Computed values

crystal & symmetry & case & method & remark & result \\
\hline
LaCu$_3$Ge$_2$ & P6$_3$/mmc & - & MS1 & - & density of states within about 0.4 eV of the Fermi energy 0.380 states/eV per atom \\
HfZr$_2$TiN$_4$ & C2/m & neutral hafnium vacancy (V$_{Hf}$), supercell size: 32 atoms & r²SCAN & - & density of states within about 0.4 eV of the Fermi energy 0.276 states/eV per atom \\
HfPd$_5$Cu$_2$ & C2/m & neutral palladium vacancy (V$_{Pd}$) (next to 4 Cu, 2 Hf and 6 Pd), supercell size: 32 atoms & r2SCAN+D3(BJ)+SOC & - & density of states within about 0.4 eV of the Fermi energy 0.282 states/eV per atom \\
Rh$_2$PdZn$_3$ & P4/mmm & neutral zinc vacancy (V$_{Zn}$) (8-fold site), supercell size: 24 atoms & GAM & - & density of states within about 0.4 eV of the Fermi energy 0.713 states/eV per atom \\
Ca$_4$Mg & I4/m & - & PBEsol & - & density of states within about 0.4 eV of the Fermi energy 1.175 states/eV per atom \\
Li$_3$Tl & Fm$\bar{3}$m & neutral lithium vacancy (V$_{Li}$) (next to 4 Li and 4 Tl), supercell size: 32 atoms & vdW-DF & - & density of states within about 0.4 eV of the Fermi energy 0.398 states/eV per atom \\
Cu2Ge & P4/nmm & - & HSE06 & - & density of states within about 0.4 eV of the Fermi energy 0.269 states/eV per atom \\
Mo$_2$Zn$_9$Al$_3$ & P$\bar{3}$m1 & neutral aluminum-on-zinc antisite defect (Al$_{Zn}$) (next to 2 Al, 2 Mo and 6 Zn), supercell size: 42 atoms & r2SCAN+D3(BJ) & - & density of states within about 0.4 eV of the Fermi energy 0.278 states/eV per atom \\
PtNi$_2$B & Cmcm & - & HSE12+SOC & - & density of states within about 0.4 eV of the Fermi energy 0.291 states/eV per atom \\
Sc$_3$Cu$_4$Ge$_4$ & C2/m & scandium-site zirconium (Zr$_{Sc}$) (6-fold site), 1 out of 9 & PBEsol & - & density of states within about 0.4 eV of the Fermi energy 0.256 states/eV per atom \\
TiNbMoGa & P4mm & gallium-site germanium (Ge$_{Ga}$), 1 out of 8 & r2SCAN+SOC & - & density of states within about 0.4 eV of the Fermi energy 0.487 states/eV per atom \\
Ni$_2$AuSn$_2$ & P3m1 & neutral nickel-on-gold antisite defect (Ni$_{Au}$), supercell size: 30 atoms & r2SCAN+rVV10 & - & density of states within about 0.4 eV of the Fermi energy 0.399 states/eV per atom \\
MoFeIr$_6$ & P4/mmm & neutral molybdenum vacancy (V$_{Mo}$), supercell size: 32 atoms & PBEsol & not the ground state & density of states within about 0.4 eV of the Fermi energy 0.927 states/eV per atom; spin polarisation of the electronic states near the Fermi level 10.82 %; largest atomic spin magnetic moment 2.717 μ_B \\
Na6CdGe2 & C2/m & Al substituting for Cd, 1 in 4 & r2SCAN+SOC & - & density of states within about 0.4 eV of the Fermi energy 0.192 states/eV per atom \\
Pd$_8$Ga$_2$Ge & Immm & - & HSE06 & - & density of states within about 0.4 eV of the Fermi energy 0.286 states/eV per atom \\
VRuFePt & Pmmm & platinum-site palladium (Pd$_{Pt}$), 1 out of 8 & PBEsol & doubtful & density of states within about 0.4 eV of the Fermi energy 0.887 states/eV per atom; spin polarisation of the electronic states near the Fermi level -18.70 %; net magnetic moment of the simulation cell (spin only) 11.51 μ_B; largest atomic spin magnetic moment 1.914 μ_B \\
Sn$_7$Ge$_4$Si & P3m1 & neutral interstitial germanium (Ge$_{i}$), supercell size: 36 atoms & HSE06 & - & density of states within about 0.4 eV of the Fermi energy 0.165 states/eV per atom \\
Nb$_3$V$_3$Fe$_2$ & Fmmm & - & OFR2 & - & density of states within about 0.4 eV of the Fermi energy 0.810 states/eV per atom \\
triiron silicide & Fm$\bar{3}$m & iron-site palladium (Pd$_{Fe}$) (next to 8 Fe), 16.7% Pd substitution & LDA (VWN) & - & density of states within about 0.4 eV of the Fermi energy 0.944 states/eV per atom; spin polarisation of the electronic states near the Fermi level -21.77 %; net magnetic moment of the simulation cell (spin only) 10.01 μ_B; largest atomic spin magnetic moment 2.016 μ_B \\
MoSi2-type Ti$_2$Pd & I4/mmm & titanium-site vanadium, 5.56% V substitution & PBEsol & doubtful: the average over energy may be far from the value at the Fermi level itself, and can even change the other way & density of states within about 0.4 eV of the Fermi energy 0.819 states/eV per atom \\
Ti3AlC & Pm-3m & Mg substituting for Al, 1 in 8 & HSE06 & - & density of states within about 0.4 eV of the Fermi energy 0.449 states/eV per atom \\
TaMoSi$_2$C$_4$ & P3m1 & tantalum-site chromium (Cr$_{Ta}$), 1 out of 4 & PBEsol & - & density of states within about 0.4 eV of the Fermi energy 0.369 states/eV per atom; spin polarisation of the electronic states near the Fermi level 1.90 %; net magnetic moment of the simulation cell (spin only) 0.851 μ_B; largest atomic spin magnetic moment 0.466 μ_B \\
V$_2$Ir$_9$Zn & P4/mmm & vanadium-site chromium (Cr$_{V}$), 1 out of 8 & vdW-DF2 & - & density of states within about 0.4 eV of the Fermi energy 0.797 states/eV per atom \\
Ir$_3$Rh$_3$Pt$_2$Al$_8$ & Fmm2 & - & r2SCAN+SOC & - & density of states within about 0.4 eV of the Fermi energy 0.261 states/eV per atom \\
LaYSbO2 & I4mm & N substituting for O, 1 in 10 & LDA & - & density of states within about 0.4 eV of the Fermi energy 0.185 states/eV per atom \\
U$_4$Re$_7$Si$_6$ & Im$\bar{3}$m & silicon-site aluminum (Al$_{Si}$), 1 out of 12 & rVV10+SOC & - & density of states within about 0.4 eV of the Fermi energy 0.928 states/eV per atom \\
YFe4Si2 & P42/mnm & - & HSE06 & - & density of states within about 0.4 eV of the Fermi energy 0.383 states/eV per atom; spin polarisation of the electronic states near the Fermi level -16.09 %; largest atomic spin magnetic moment 2.795 μ_B \\
HfPt7 & Fmmm & - & vdW-DF2 & - & density of states within about 0.4 eV of the Fermi energy 0.824 states/eV per atom \\
H-phase Ti$_2$AlC & - & aluminum-site molybdenum (Mo$_{Al}$), 1 out of 8 & PBEsol & - & density of states within about 0.4 eV of the Fermi energy 0.563 states/eV per atom \\
CuSnSb$_2$ & I$\bar{4}$2d & neutral copper vacancy (V$_{Cu}$), supercell size: 32 atoms & r²SCAN & - & density of states within about 0.4 eV of the Fermi energy 0.489 states/eV per atom \\
Co2As & P-62m & P substituting for As (site 1 of 2), 1 in 9 & PBEsol & - & density of states within about 0.4 eV of the Fermi energy 1.062 states/eV per atom; spin polarisation of the electronic states near the Fermi level -56.30 %; net magnetic moment of the simulation cell (spin only) 9.779 μ_B; largest atomic spin magnetic moment 0.845 μ_B \\
TiNbPdZn & P4mm & neutral palladium vacancy (V$_{Pd}$), supercell size: 32 atoms & r2SCAN+D3(BJ) & - & density of states within about 0.4 eV of the Fermi energy 0.774 states/eV per atom \\